Computed values

r²SCAN+rVV10 gives Cs$_{3}$Te$_{2}$S (space group No. 157) a volume per atom of 47.3 Å³/atom. r2SCAN predicts that Li$_{2}$ZrTeO$_{6}$ (space group No. 146) has a calculated density of 5.10 g cm⁻³, an E$_{hull}$ (compound itself excluded from the hull) of -2 meV atom⁻¹ and a cohesive energy E$_{c}$ of 5.12 eV per atom. r2SCAN predicts that BaSrAuN (space group No. 63) has a total magnetic moment per atom of 0.00 Bohr magnetons per atom. r2SCAN predicts that Ca$_{2}$Al$_{2}$O$_{5}$ (space group No. 46) has a B$_{0}$ of 155 GPa. HSE06 (on a learned potential's structures, which DFT didn't relax again where its forces were small, with any size correction from that potential's own relaxations, and in HSE06's lattice) predicts that BiSbO4 (space group Pnna) (ion: Cu, by: interstitial, directions: 1) (remark: here with no correction for the supercell's size) has a copper interstitial migration energy along the most favorable pathway (HSE06) of 0.605 eV. HSEsol predicts that Cs$_{7}$BaHg$_{4}$Ge$_{4}$Te$_{16}$ (space group No. 5) has a calculated density of 6.04 g cm⁻³ and an E$_{hull}$ (compound itself excluded from the hull) of 40 meV atom⁻¹. HSE06 gives Ba$_{8}$W$_{16}$SiO$_{51}$(TeO$_{3}$)$_{7}$ (space group No. 8) a computed bandgap of 4.04 eV. r2SCAN gives a neutral Cu monovacancy (V_Cu) in SmPt3Cu2 (space group P6/mmm) (remark: 4f moments left out) a change in net spin moment caused by a single vacancy of 0.00 μ_B.